Simulation summary

Ga3AlAsP2Sb [Aem2], Be substituting for Al, 1 in 4 by DFT (LDA) (remark: doubtful: it includes the strain energy of another functional's geometry) => substitution energy 0.84 eV